Simulation summary

magnesium tungstate [C2/c], two-dimensional (2D) nanosheet, 1 layer
functional: rev-vdW-DF2
valence band maximum below the vacuum level: 8.58 eV

osmium ditelluride, (010)-oriented film, about 13 Å thick, with Se for the outermost Te
functional: r2SCAN
CBM depth below vacuum: 4.69 eV